LaYTe2F2 (space group P2/m)
functional: PET-MAD-S 1.6 (machine-learned potential)
remark: doubtful: the cell and its end members may not have kept one structure
ΔE_mix vs. R3̄m LaTeF and R3̄m YTeF: 12.60 meV per atom